First-principles data

Within PBEsol, B diffusion along the Σ = 5 symmetrical [001] tilt boundary on the (210) plane in body-centred cubic Mo (remark: the same calculation in r2SCAN missed its lab check; may depend on the cell's width) is found to have a segregation energy from its most stable site in bulk Mo (negative if bound) of -3.24 eV.